Calculated properties

At the DFT (r2SCAN) level, interstitial H atom in the vicinity of the a-Al2O3/a-SiO2 interface (0.3 Å into the amorphous SiO2 from interface 2, bonded to 1 O at charge +1, bonded to 1 Al at charge -1) (remark: one site in one model; the H stays a proton, with its electrons on the stack's own atoms; the same calculation in HSE06 missed its lab check) shows a disproportionation energy U_eff for 2 D^q → D^(q+1) + D^(q−1), q = 0 of -2.50 eV.